compound & system & functional & remark & result \\
\hline
am-Al2O3 with a surface F concentration of 7.2 at./nm² & F atom (in F6Mo; bonded to Mo, and to Al of the surface; one of 4 alike) of reacted MoF6 (turned into F6MoO (with O from the slab, on Al)), θ = 0.90 nm⁻² & HSE06 ΔSCF on r2SCAN+rVV10 geometries & its lab check passed, but had no case like this; one small patch, and a learned potential made the glass; the surface is metastable, as it has a lower form; other products may be lower & BE(F 1s) relative to E_vac of the surface prior to adsorption (single-line experimental calibration) 692.64 eV \\
pristine RuAl(110) & F atom (bonded to Al and Ru of the surface) of reacted MoF6 (split into F5Mo (on Al and Ru) and F (on Al and Ru)), θ = 1.00 nm⁻² & RPBE ΔSCF on r2SCAN+rVV10 geometries & its lab check passed, but had no case like this; other products may be lower & Fermi-referenced F 1s XPS binding energy calibrated to a single measured peak 684.17 eV \\
O(2×1)/Mo(110) with threefold-hollow adsorption at θ_O = 0.5 & F atom (bonded to 2 Mo of the surface; F-surface Mo 2.08 to 2.20 Å) of reacted NF3 (split into N (on Mo) and 3 × F (on Mo)), θ = 0.89 nm⁻² & PBEsol ΔSCF on r2SCAN+rVV10 geometries & its lab check passed, but had no case like this; other products may be lower & Fermi-referenced F 1s XPS binding energy calibrated to a single measured peak 683.59 eV \\
bare Si(100) in the p(2×2) buckled-dimer reconstruction & F atom (bonded to Si of the surface) of reacted SiF4 (split into F3Si (on Si) and F (on Si)), θ = 0.85 nm⁻² & PBEsol ΔSCF on r2SCAN+rVV10 geometries & its lab check passed, but had no case like this; other products may be lower & BE(F 1s) relative to E_vac of the surface prior to adsorption (single-line experimental calibration) 690.43 eV \\
clean (010)-oriented NiSi surface (Pnma convention, b shorter than a and c) & F atom (bonded to Si of the surface) of reacted SiMe3F (split into C3H9Si (on Si) and F (on Si)), θ = 0.89 nm⁻² & PBEsol ΔSCF on r2SCAN+rVV10 geometries & its lab check passed, but had no case like this; the thin slab distorts; the surface is metastable, as it has a lower form; other products may be lower & Fermi-referenced F 1s XPS binding energy calibrated to a single measured peak 685.15 eV \\
hydroxylated α-cristobalite SiO2(101) (single silanols, 4.9 OH/nm²) & F atom (in F4P; bonded to P; F-P 1.60 Å; one of 2 alike) of reacted PF5 (split into F4HOP (with OH from the slab, with no bond to the surface) and F (on Si)), θ = 0.61 nm⁻² & r2SCAN ΔSCF on r2SCAN+rVV10 geometries & its lab check passed, but had no case like this; other products may be lower & BE(F 1s) relative to E_vac of the surface prior to adsorption (single-line experimental calibration) 692.61 eV \\
bare W(110) & F atom (in FS; bonded to S) of reacted SF6 (split into FS (on W) and 5 × F (on W)), coverage 0.88 per nm² & r2SCAN ΔSCF on r2SCAN+rVV10 geometries & its lab check passed, but had no case like this; other products may be lower & Fermi-referenced F 1s XPS binding energy calibrated to a single measured peak 682.83 eV \\
bare C54-phase TiSi2(001) & F atom (bonded to B, and to Ti of the surface; one of 2 alike) of intact adsorbed BF3, θ = 0.64 nm⁻² & r2SCAN ΔSCF on r2SCAN+rVV10 geometries & its lab check passed, but had no case like this; the thin slab distorts; the surface is metastable, as it has a lower form & Fermi-referenced F 1s XPS binding energy calibrated to a single measured peak 686.17 eV \\
gaseous trifluoroiodomethane (CF3I) & F atom (bonded to C; one of 3 alike), isolated molecule & r2SCAN ΔSCF on r2SCAN+rVV10 geometries & - & F 1s core-electron binding energy (CEBE) relative to vacuum after calibration to a single measured line 694.57 eV; ΔBE(F 1s) vs. F bonded to H in HF(g) 0.26 eV; ΔBE_initial(F 1s) vs. F bonded to H in HF(g) 1.91 eV; final-state relaxation contribution to the F 1s chemical shift from fluorine bonded to hydrogen in the free HF molecule -1.65 eV \\
gaseous trifluoromethane (CHF3) & F atom (bonded to C; one of 3 alike), gas phase, single molecule & PBEsol ΔSCF on r2SCAN+rVV10 geometries & - & F 1s core-electron binding energy (CEBE) relative to vacuum after calibration to a single measured line 694.55 eV; ΔBE(F 1s) vs. F bonded to H in HF(g) 0.24 eV \\
hydroxylated monoclinic ZrO2(-111), with 4.5 bridging OH per nm² & F atom (bonded to Zr of the surface; F-surface Zr 1.99 Å; one of 2 alike) of reacted NF3 (split into NO (with O from the slab, with no bond to the surface) and 3 × F (on Zr)), coverage 0.75 per nm² & HSE06 ΔSCF on r2SCAN+rVV10 geometries & its lab check passed, but had no case like this; other products may be lower & BE(F 1s) relative to E_vac of the surface prior to adsorption (single-line experimental calibration) 688.49 eV \\
adsorbate-free Cu (111) facet & F atom (bonded to I, and to Cu of the surface; F-I 2.13 Å, F-surface Cu 2.12 Å; one of 2 alike) of intact adsorbed IF5, θ = 1.14 nm⁻² & RPBE ΔSCF on r2SCAN+rVV10 geometries & its lab check passed, but had no case like this; partly dissociated, with a bond stretched by over 18% & Fermi-referenced F 1s XPS binding energy calibrated to a single measured peak 683.24 eV \\